## CuNbO3 (copper niobium oxide) in C2/m, ε_biax = +3% in the (100) plane
r²SCAN results
longest distance from O to its first shell of neighbours: 2.074 Å
strain normal to the (100) plane: -1.312 %

## CV2 in P-3m1, uniaxial strain ε = +2% along [0001]
GFN1-xTB (tight binding) results
energy relative to the unstrained cell: 3.165 meV/atom
uniaxial stress, positive in tension: 3.556 GPa

## ordered GeS1.75Te0.25 in Pm
r²SCAN results
computed band gap: 0.00 eV

## LaCu2GaGe (lanthanum copper gallium germanide) in I4mm
HSE results
remark: without LO-TO splitting
top optical phonon: 213 cm-1

## Cd6STe5 in I222
GGA-PBEsol results
volume: 28.8 Å³/atom

## CNb4PSb2 in P-3m1
HSE results
lowest optical phonon at the zone centre (negative if imaginary): 84.06 cm⁻¹

## Ca2AgSn intermetallic in P4/mmm
OFR2 results
volume: 25.7 Å³/atom

## AsP2RbZn4 in P4/mmm
r²SCAN results
volume: 21.3 Å³/atom

## Rh2In2Sn intermetallic in P-3m1, (0001) plane strained biaxially by +3%, remaining dimensions unchanged
HSEsol results
density of states within about 0.2 eV of the Fermi level: 0.364 states/eV per atom
energy relative to the unstrained cell: 32.89 meV/atom
mean in-plane stress, positive in tension: 8.743 GPa

## SrAuZnSi2 (strontium gold zinc silicide) in F222
r²SCAN results
volume: 19.3 Å³/atom

## La3CoSn intermetallic in Pm-3m
GGA-PBEsol results
energy of formation: -0.45 eV/atom

## NaMg2AlS4 (sodium magnesium aluminum sulfide) in I-42m
HSE06+BSE results
refractive index at 589 nm with excitons: 2.246

## Cu2ZnO4 (copper zinc oxide) in I4_1/amd
GGA-PBEsol results
remark: without LO-TO splitting
top optical phonon: 678 cm-1

## Hf3TiIn intermetallic in Imm2, uniaxial strain ε = +3% along [100]
r²SCAN results
volume: 21.2 Å³/atom

## Ag2GeMgSe4 in I-4, uniaxial strain ε = +1.6% along [100]
vdW-DF3-opt1 results
energy relative to the unstrained cell: 0.404 meV/atom
uniaxial stress, positive in tension: 0.386 GPa

## ordered La2YSn0.5Si0.5C in I4/mmm
GGA-PBEsol results
remark: doubtful: the cell and its end members may not have kept one structure
energy of mixing from Y6SnSiC2 and La6SnSiC2 in the Fm-3m structure: 32.28 meV/atom